First-principles data

Compound	Symmetry	Case	Method	Remark	Result
SrCd (1 1 0)	#221	film thickness 16.9 Å	DFT-r2SCAN	-	density of states within about 0.2 eV of the Fermi level 0.831 states/eV per atom
Re (rhenium)	#194	-	DFT-PBEsol	-	density of states within about 0.2 eV of the Fermi level 0.707 states/eV per atom; mean Fermi velocity 5.446 10⁵ m/s
ordered PdGe₀.₅Si₀.₅ (1 0 0)	#31	film thickness 7.0 Å	DFT-PBEsol	-	density of states within about 0.2 eV of the Fermi level 0.403 states/eV per atom
PdNiSi (101̄0)	#189	film thickness 21.2 Å	DFT-r2SCAN	-	density of states within about 0.2 eV of the Fermi level 0.267 states/eV per atom
NbSSe	P63mc	sheet, 1 layer	DFT (LDA)	-	density of states within about 0.2 eV of the Fermi level 0.912 states/eV per atom
B1 germanium carbide (0 0 1)	-	film thickness 10.9 Å	DFT-PBEsol	doubtful	density of states within about 0.2 eV of the Fermi level 0.332 states/eV per atom
B2 RhAl	Pm-3m	-	WC	-	density of states within about 0.2 eV of the Fermi level 0.295 states/eV per atom; mean Fermi velocity 5.398 10⁵ m/s
TiSi (titanium monosilicide)	-	slab model of the (010) surface, approximately 12 Å thick	DFT-PBEsol	-	density of states within about 0.2 eV of the Fermi level 0.695 states/eV per atom